Calculated properties

crystal, symmetry, system, functional, remark, result
amorphous oxide of Ga and Zn in the atomic ratio 1:2, -, "Zn atom (with a share of the trapped electrons; neighbours O at 1.93, 2.03 and 2.35 Å; nearest metal Zn at 2.45 Å; 1.66 Å from the defect) at an O vacancy holding one H (charge -1; as H on metal; the missing O was bonded to 1 Ga and 3 Zn; nearest metals Zn at 1.7 Å, Ga at 1.9 Å, Zn at 1.9 Å, Zn at 2.0 Å and Zn at 3.5 Å)", HSE06 ΔSCF on r²SCAN geometries, "not checked against measurements; a learned potential made the glass; it may ionize in a larger cell; metals trap two of the electrons, and in HSE06 such forms are almost never as stable as charge +1; without the cell's charged background, about 0.2 eV higher per unit of positive charge", Zn 2p BE shift vs. mean Zn BE of the defect-free film -0.55 eV
amorphous oxide of Ga and Zn in the atomic ratio 2:1, -, "O atom (bonded to 3 Ga at 1.88 to 1.93 Å), defect-free, quenched sample 5", HSE06 on r²SCAN geometries, such values missed their lab check; a learned potential made the glass, C_Q (e²qQ/h) of ¹⁷O 6.46 MHz
the product complex of the gas-phase ligand exchange Co(acac)2 + AlH(CH3)2 → CoH(acac) + Al(acac)(CH3)2, -, quartet; acac: acetylacetonate, ωB97X-D3(BJ), -, Al–O distance (bond formed in the reaction) 1.87 angstrom; Al-O MBO (bond formed on reaction) 1.18
gaseous W(CH3)2Cl3, -, -, ωB97X-D3(BJ), -, electric dipole magnitude 0.61 D
reaction Rh(C2H4)2(acac)(g) + 7/2 N2H4(g) → Rh(s) + 7 HCN(g) + 2 CO(g) + 11 H2(g), -, acac: acetylacetonate, RPBE//rev-vdW-DF2, "this method missed its lab check, putting depositions too far uphill", "reaction energy (electronic) 9.52 eV; thermodynamic driving force as ΔG of reaction at 200 °C, each gas at 1 bar -3.62 eV; thermodynamic driving force as ΔG of reaction at 300 °C, each gas at 1 bar -5.75 eV; thermodynamic driving force as ΔG of reaction at 400 °C, each gas at 1 bar -7.91 eV"
o-hafnia, Pca2_1, "Ta at the Hf position, charge 0, spin 1/2, about C1 symmetry, nucleus: O with 3 Hf at 2.03 to 2.14 Å, 3.47 Å from the atom with the most spin", DD-PBE0 on HSE06 geometries, the electron may be partly the host's own, isotropic ¹⁷O hyperfine constant A_iso -6.28 MHz; ¹⁷O anisotropic HFCC A_aniso (A∥ = A_iso + 2A_aniso) -0.97 MHz; ¹⁷O CQ 1.78 MHz; site spin magnetisation (Voronoi-cell integration) 0.010 electrons
2H-WSe2 (P63/mmc) with Sb on 2.08% of the Se sites (6.7×10²⁰ cm⁻³), -, "bulk layered crystal, periodic array of neutral dopants, at the undoped r2SCAN+rVV10 lattice, no spin-orbit coupling", r²SCAN on r²SCAN+rVV10 geometries, the same calculation in HSE06 missed its lab check, calculated doping-induced change in the separation of the host-like conduction and valence band edges -0.041 eV
reaction RuCp2* → Ru(Cp)* + (Cp)* on Ru(10-15) precovered with 8.9 CO per nm², -, 1.69 nm² cell, harmonic transition-state theory on r²SCAN+rVV10//rev-vdW-DF2, "the same calculation in rev-vdW-DF2 missed its lab check on clean surfaces' barriers; an adsorbate's ring lies on the surface, and has nearly left its metal; the saddle has no imaginary mode on a rigid slab; may be too fast, as any rise to the separated fragments isn't counted", "log10(k1/s⁻¹), forward step, T = 200 °C 1.0; log10(k1/s⁻¹), forward step, T = 300 °C 3.0; log10(k1/s⁻¹), forward step, T = 400 °C 4.4"
molybdenum mononitride, Pnma, "Ar interstitial migration, at rest Ar takes a site of N and pushes that atom out, in the fastest direction, along [010], under 1 bar of Ar, as if the solution stayed dilute and no compound formed", PBEsol + harmonic transition-state theory on rescaled r²SCAN geometries and vibrations, "not checked against measurements; the defect's cell may have distorted, which slightly raises its energy; the small cell strains the interstitial, raising its energy; the barrier along one axis is at rougher settings; one hop wasn't confirmed by a DFT saddle, so a barrier may be higher", base-10 logarithm of the permeability in atoms per meter per second at 100 °C -191.3; base-10 logarithm of the permeability in atoms per meter per second at 400 °C -99.5; base-10 logarithm of the permeability in atoms per meter per second at 800 °C -57.0
gaseous InCl3(thf), -, name: trichloro(tetrahydrofuran)indium, G0W0@ωB97X-D3(BJ)//ωB97X-D3(BJ), not checked against measurements, "negative of the energy of occupied level 8 relative to vacuum, counted from the highest, degenerate levels grouped 14.8 eV; negative of the energy of occupied level 9 relative to vacuum, counted from the highest, degenerate levels grouped 15.5 eV; negative of the energy of occupied level 10 relative to vacuum, counted from the highest, degenerate levels grouped 16.2 eV; negative of the energy of occupied level 11 relative to vacuum, counted from the highest, degenerate levels grouped 16.3 eV; negative of the energy of occupied level 12 relative to vacuum, counted from the highest, degenerate levels grouped 18.3 eV; negative of the energy of occupied level 13 relative to vacuum, counted from the highest, degenerate levels grouped 20.9 eV"
otherwise clean AlN(10-10), -, "reaction SiH2Cl2(g) + NH2* → NH(SiH2Cl)* + HCl(g) (exchange with a surface group; the two bonds swap partners) at a surface Al atom, a neighbouring N bears H, 1.23 nm² cell", rev-vdW-DF2//r²SCAN+rVV10, not checked against measurements; the reference surface relaxed to a lower form; the surface rearranged as it relaxed, energy of adsorption of the unreacted species (exothermic taken as negative) -3.03 eV; reaction energy from separated reactants to separated products 0.06 eV
"Mg+Ti co-substituted Al0.67Sc0.33N in the zinc blende structure (cation site fractions: Mg 4.17%, Ti 4.17%)", -, "stress-free, one quasi-random Al28Sc16Ti2Mg2N48 cell", r²SCAN+rVV10, -, volume/cation 23.60 Å³
HCN(ads) → CH(ads) + N(ads) on tetragonal MoSi2(110) (Mo/Si termination), -, -, rev-vdW-DF2, this method missed its lab check, barrier height from the adsorbed reactant to the transition state 1.34 eV; transition-state energy relative to the gas-phase reactant -0.88 eV
cyclo[C(CH2CH3)(SiI)CHCHCHCH]* + * → cyclo[C(CH2CH3)(Si)CHCHCHCH]* + I* on CoSi2(110) (Co/Si-terminated), -, -, RPBE//rev-vdW-DF2, -, barrier height from the adsorbed reactant to the transition state 0.40 eV
reaction Al(MeCp)I2* → Al(MeCp)I* + I* on Al-terminated D023-ZrAl3(110), -, -, RPBE//rev-vdW-DF2, this method puts whole depositions too far uphill, "reaction energy E_rxn, non-interacting separate adsorbates -0.45 eV"
hexagonal La2O3(0001) hydroxylated to 10.0 OH groups per nm², -, "band of the umbrella of CH3 bonded to Si (3 modes per cell) at the reacting site after the step O-H* + SiMe3(NMe2) → O-SiMe3* + HNMe2, 1.2 nm² cell", GGA-PBEsol, not checked against measurements; one of several forms of this termination; the product may have lower forms, per-cell infrared absorption intensity for light polarized normal to the surface 21 km/mol